With HSE06 hybrid DFT, we obtain for the Ga_Sb defect in zinc blende gallium antimonide (No. 216) (in its lowest form at each charge) (remark: the spin is unsure; energies and stresses disagree on it; not checked against measurements) a relaxation volume in charge state 0 of -0.6 Å³. With r2SCAN meta-GGA, we obtain for an O vacancy near the interface of orthorhombic Hf0.5Zr0.5O2(100) on amorphous Al2O3 (5.9 Å into the orthorhombic Hf0.5Zr0.5O2 from interface 1, total charge 0, reaction: among the atoms of the O vacancy + H2, a step that breaks Zr-H and Hf-H and forms Hf-H) (remark: one path at one site in one model; a more direct path may be much lower; a doubtful saddle; no saddle lies above both ends; not checked against measurements) a reverse barrier of 0.84 eV. With HSE06 on r2SCAN geometries, we obtain for an O atom (bonded to 4 Zn; 3.95 Å from the defect) at interstitial H (charge +1; as a hydroxyl; nearest metals Zn at 2.4 Å, Zn at 2.4 Å, Zn at 2.4 Å, Ga at 2.6 Å and Zn at 2.8 Å) in amorphous gallium zinc oxide with an atomic Ga:Zn ratio of 1:2 (remark: such values missed their lab check; a learned potential made the glass; includes a lasting rearrangement of the glass) a C_Q(¹⁷O) of 1.86 MHz. Calculations on an ordered alloy with As on 1 of 8 P sites in InP (F-43m) (neutral In8P7As cell of symmetry F-43m, in tension along [111], other stresses relaxed) with r2SCAN meta-GGA yield a separation of the indium–phosphorus neighbours most extended by the load at 0% applied tensile strain of 2.567 Å, a separation of the indium–phosphorus neighbours most extended by the load at 1% applied tensile strain of 2.580 Å, a separation of the indium–phosphorus neighbours most extended by the load at 2.5% applied tensile strain of 2.601 Å, a separation of the indium–phosphorus neighbours most extended by the load at 5% applied tensile strain of 2.640 Å, a separation of the indium–phosphorus neighbours most extended by the load at 7.5% applied tensile strain of 2.689 Å and a separation of the indium–phosphorus neighbours most extended by the load at 10% applied tensile strain of 2.744 Å. With a mean-field microkinetic model on r2SCAN+rVV10//rev-vdW-DF2 (worse than guessing on published processes), we obtain for thermal ALD of Pt on Pt(111) from Pt(CH2CHCH2)2, then HCHO (doses: 10 Pa for 2 s then 100 Pa for 10 s, with 5 s purges) (remark: this model missed its lab check; the precursor already loosens a ligand as it lands; the model has no sink for the precursor's carbon, so any that stays limits growth; unlimited, CVD-like growth from an endless supply of gas, with solid C favoured) a net areal density of Pt atoms added per cycle at 100 °C of 17 atoms/nm² and a net areal density of Pt atoms added per cycle at 200 °C of 6300 atoms/nm². Calculations on Pt on Hf's site in HfZrO4 (Pc) (polar orthorhombic phase, Hf and Zr in alternate (001) planes, charge -1, spin 1/2, about C1 symmetry) with PBEsol on HSE06 geometries yield a net unpaired spin on all hafnium atoms combined of 0.01 electrons, a net unpaired spin on all oxygen atoms combined of 0.39 electrons, a net unpaired spin on all platinum atoms combined of 0.59 electrons and a net unpaired spin on all zirconium atoms combined of 0.02 electrons. With r2SCAN meta-GGA, we obtain for an In atom (neighbours O at 2.02, 2.15, 2.15, 2.23 and 2.37 Å; nearest metal Zn at 2.96 Å; 2.27 Å from the defect) at an O vacancy with one H 3.5 Å away (charge 0; as H on metal; the missing O was bonded to 1 In, 1 Ga and 2 Zn; the metals nearest to the vacant site are In at 1.7 Å, In at 2.2 Å, In at 2.3 Å, Zn at 2.9 Å and Ga at 3.4 Å) in amorphous mixed oxide of indium, gallium and zinc in the atomic proportions 4:2:3 (remark: not checked against measurements; a learned potential made the glass; this method's Ga and In couplings were 30 to 70% too small in two measured radicals; the isotropic part lacks core polarization; this form is never the stable one in HSE06) a Fermi contact term for ¹¹⁵In of 544 MHz, a weakest principal hyperfine coupling to the indium-115 nucleus of 508 MHz, a ¹¹⁵In A-tensor principal value (middle by absolute value) of 510 MHz and a principal hyperfine parameter Aii of ¹¹⁵In (largest in magnitude) of 614 MHz. Calculations on the Feᵢ defect in trigonal lithium niobate with HSE06 hybrid DFT (remark: this charge state isn't settled) yield a nearest-neighbour distance dNN of Fe (neighbour: O), charge +6 of 1.82 Å, a nearest-neighbour distance dNN of Fe (neighbour: O), charge +5 of 1.80 Å and a nearest-neighbour distance dNN of Fe (neighbour: O), charge -2 of 2.05 Å. Calculations on polar orthorhombic (Pca21) ZrO₂ with Ho on 6.25% of the cation sites and compensating vacancies on 1.56% of the O sites (stress-free, one quasi-random Zr30Ho2O63 cell, single domain, axis 1 the long one and 3 along the polarization as counted from fluorite) with DFT-LDA (remark: not checked against measurements) yield a piezoelectric modulus e33 of -1.63 C/m2, a piezoelectric modulus e31 of -0.72 C/m2, a piezoelectric modulus e32 of -1.63 C/m2, a piezoelectric modulus e15 of -0.08 C/m2 and a piezoelectric modulus e24 of 0.78 C/m2. Calculations on a C atom (in C4H10Ga; bonded to 2 H, C and Ga; one of 2 alike) of reacted GaEt3 (split into C4H10Ga (on O) and C2H5 (on Zn)) on hydroxylated wurtzite ZnO(0001), with 5.6 bridging OH per nm² (coverage 0.92 per nm²) with r2SCAN on r2SCAN+rVV10 geometries (remark: the slab has an unscreened polarization field; other products may be lower) yield a ground-state q_Bader(C) of -0.32 e, a Bader charge on core-ionised C, counting the hole's positive charge of -1.16 e, an adsorbate's uptake of Bader electrons in response to core ionisation (overstates the charge transfer) of 0.21 and a max–min spread in initial-state C 1s chemical shifts among like atoms of 0.08 eV. Calculations on the Sc_Ga–V_Ga complex in wurtzite gallium nitride (charge -2, spin 1/2, about C1 symmetry, nucleus: Ga with 4 N at 1.92 to 1.96 Å, 1.92 Å from the atom with the most spin, the lower in isotropic coupling's size of 2 such) with r2SCAN on HSE06 geometries (remark: the isotropic part lacks core polarization; in a test radical the isotropic part was over 25% off the all-electron value) yield a ⁶⁹Ga isotropic hyperfine coupling of -102 MHz and a b(⁶⁹Ga) (axial hf term, A∥ = a + 2b) of 1.11 MHz. With HSE06 hybrid DFT, we obtain for Ge on Al's site next to O on N's site in wurtzite AlN (P63mc) (charge +1, spin 1/2, about Cs symmetry, nucleus: Al with 4 N at 1.87 to 1.90 Å, 6.31 Å from the atom with the most spin, mean of 2 alike) (remark: this charge is never the stable one; rough, as it's sensitive to the k-mesh; the isotropic part lacks core polarization) an aluminum-27 A-tensor principal value closest to zero of 5.84 MHz, an intermediate-magnitude principal value of the ²⁷Al hyperfine tensor of 6.19 MHz and a largest-magnitude principal value of the ²⁷Al hyperfine tensor of 6.36 MHz. Calculations on the reaction Si2H6* → SiH3SiH2* + H* on Si-terminated NbSi2(10-12) precovered with 6.5 Br per nm² (1.53 nm² cell) with optB88-vdW//rev-vdW-DF2 (remark: the same calculation in rev-vdW-DF2 missed its lab check on clean surfaces' barriers; the surface itself rearranges; an adsorbed state may be short-lived; the saddle has no imaginary mode on a rigid slab; DFT didn't follow the whole path) yield an energy barrier for the surface reaction from the adsorbed initial state of 0.81 eV. With PBEsol ΔSCF on r2SCAN+rVV10 geometries, we obtain for a Br atom (in AlBr; bonded to Al) of the adsorbed product of the step O-H* + O-AlBr2* → (O)2AlBr* + HBr (earlier: AlBr3 monomer binds at O-H and loses Br as HBr) on α-Al₂O₃ (0001) (hydroxylated, bridging OH: 15.3 nm⁻²) (coverage 0.73 per nm²) (remark: its lab check passed, but had no case like this; the product may have lower forms) a Br 3d5/2 core ionization energy (relative to the vacuum level of the surface with no adsorbate, calibrated using one experimental peak) of 73.27 eV. Calculations on the Al_Ga–Mg_Ga complex in monoclinic gallium oxide (charge +1, spin 1, on the Ga site with 6 O at a mean 2.00 Å and the Ga site with 6 O at a mean 2.00 Å, about C1 symmetry, nucleus: O with 2 Ga at 1.86 to 1.87 Å and 1 Al at 1.88 Å, 5.12 Å from the atom with the most spin) with HSE06 hybrid DFT yield an isotropic part of the ¹⁷O hyperfine tensor of -5.20 MHz, a ¹⁷O dipolar hyperfine coupling T (A∥ = a_iso + 2T) of -4.96 MHz, an electric quadrupole interaction constant eQV_zz/h of O-17 of 5.87 MHz, a η of 0.14, a ∫(ρ↑ − ρ↓) dV over the atom's Voronoi cell of 0.055 electrons and a s-orbital spin population in the atom's PAW sphere of 0.002 electrons. With GGA-PBEsol, we obtain for Mg-Si co-doped h-BN-like AlN (8.33% Mg, 8.33% Si of cation sites), constrained to be planar (clamped to the wurtzite phase's (0001) plane at +2% biaxial strain, one quasi-random Al40Mg4Si4N48 cell) (remark: not checked against measurements) a film energy relative to the wurtzite-type film of 242.3 meV per formula unit. Calculations on the first intermediate (IM1) of the aqueous SiF₃-OSi(OH)₃ + H₃PO₄ reaction (Si–O cleavage, SiO₂ cluster model) (2 further explicit waters, etchant at 1 mol/L, associative path; at this point: adduct) with B3LYP-D4/C-PCM yield a Si–O distance to the leaving group of 1.640 Å. With HSE06 hybrid DFT, we obtain for Cr on La's site in hexagonal La2O3 (P-3m1) (net spin 1 μB at charge +4 and 0 μB at charge +3) (remark: an unsure charge correction; from an extrapolated curve; such values missed their lab check) an E(q = +4, Req of q = +3) − E(q = +4, Req of q = +4) of 0.99 eV and a Huang-Rhys parameter for charge state +4, from the relaxed geometry of charge state +3 of 36. Calculations on a surface Cu atom (bonded to 9 Cu, and to Si of the adsorbate; level with the adsorbate-free surface's top heavy atom; Cu-Cu 2.49 to 2.54 Å, Cu-adsorbate Si 2.83 Å) beside intact adsorbed SiF2 on bare Cu(111) (coverage 1.14 per nm²) with PBEsol ΔSCF on r2SCAN+rVV10 geometries (remark: its lab check passed, but had no case like this) yield a binding energy of the Cu 2p3/2 photoemission line (zero at the Fermi level, calibrated using one measured line) of 932.59 eV and a Cu 2p3/2 core-level shift with respect to the substrate line of -0.22 eV. With rev-vdW-DF2, we obtain for SiH₃N(CH₃)₂* scission to SiH₂N(CH₃)₂* + H* on Si-terminated CoSi₂ (111) precovered by 3.4 C5H4Et (EtCp) nm⁻² (1.49 nm² cell) (remark: this method missed its lab check on clean surfaces' barriers; the layer has a lower arrangement that the search missed; the barrier may be too high, as the path starts above the reactants' lowest state; the clean surface was searched harder than the layer; it binds differently on the clean surface; the clean surface's cell may differ in width; the clean surface's value is doubtful) a change in transition-state energy from the clean surface, with both energies relative to the gas of 1.95 eV. Calculations on the ligand transfer F* + HCOOH → HCOO* + HF, which hands HCOO to a top In atom (originally bonded to 6 F) on (01-12) InF₃ surface (1.17 nm² cell) with r2SCAN+rVV10 (remark: not checked against measurements) yield an energy of adsorption before the reaction step (negative if bound) of -1.19 eV, a reaction energy before product desorption, relative to the separated reactants of -0.45 eV and an energy change of reaction at infinite separation of reactants and products, using the lowest-energy form of the surface found of -0.64 eV. With HSE06 hybrid DFT, we obtain for the Au_Si defect in 3C-silicon carbide (No. 216) (in its lowest form at each charge) (remark: the spin is unsure; not checked against measurements) a principal value of the isotropic elastic dipole tensor, P, for q = 0 (positive = expansive) of 12.4 eV. Calculations on an O atom (bonded to 2 Si at 1.61 to 1.67 Å with an angle of 126°; 2.4 Å from the defect's centre; 3.4 Å into the amorphous SiO2 from the electrode's outer plane) at an O vacancy (1.7 Å into the amorphous SiO2 from the electrode's outer plane) in a stack of amorphous SiO₂ film with W(110) top and bottom electrodes and 1.8 × 10¹⁴ cm⁻² of extra oxygen with LAK ΔSCF on r2SCAN geometries (remark: atoms' shifts narrowly missed their lab check; one small model of the interface; the stack has a lower, rebuilt form) yield an O 1s core-level shift relative to the same atom in the defect-free structure of -0.82 eV. Calculations on the band of the C-H stretch of CH bonded to two C and Co (2 modes per cell) at the reacting site after the step aniline → NHPh* + H* (aniline dissociates at a bond to H) on bare Co(0001) (0.8 nm² cell) with r2SCAN+rVV10 (remark: the product may have lower forms) yield a mean bond length ⟨r⟩ of the stretching bonds of 1.084 Å and a Cartesian interatomic force constant along the bond of 32.6 eV/Å².